Computed values

crystal	case	theory	remark	ΔH_sub(298 K) [kJ/mol]
solid C10H24Cl2GeN6 (SMILES CN(C)C(=[N][Ge]([Cl])([Cl])[N]=C(N(C)C)N(C)C)N(C)C)	molecular crystal, space group P21/c, 4 formula units per primitive cell	r2SCAN+rVV10//rev-vdW-DF2	the same calculation in rev-vdW-DF2 missed its lab check on differences between like compounds	138.4